Simulation summary

Q: What does r2SCAN+U shifted to the HSE06 gap give for La3Al2VO9 (C2/m)?
A: The calculated onset–gap separation (E$_{onset}$ − E$_{gap}$) is 1.03 eV, the E$_{onset}$ (direct absorption, α = 10/μm) is 4.25 eV, the α$_{dir}$(589 nm) is 0.00 per μm and the ideal solar cell efficiency for a 0.5 μm thick absorber with direct absorption only is 0.9 %.

Q: What does r2SCAN+rVV10 give for FrSnSe3 (P-1)?
A: The calculated minimum direct energy gap is 1.60 eV, the bandgap calculated with spin–orbit coupling (SOC) is 1.38 eV and the calculated lowest direct bandgap including spin-orbit interaction is 1.58 eV.

Q: What does r2SCAN meta-GGA give for SrIrSn2 (Cmcm)?
A: The bare conduction-electron plasma energy E$_p$ is 4.11 eV, the minimum unscreened ħω_p over polarizations is 3.27 eV, the energy of the lowest plasmon mode is 13.28 eV, the solar absorptance α$_s$ (opaque) is 49 %, the T$_{lum}$ (film thickness 10 nm) is 34 % and the width of the energy range where the principal components of Re ε differ in sign is 0.00 eV.

Task: estimate the r2SCAN meta-GGA result for Y$_3$Rh$_2$Ga$_4$ (C2/m, No. 12).
Answer: real permittivity ε′ at 633 nm -5.5 and Im(ε) at 633 nm 17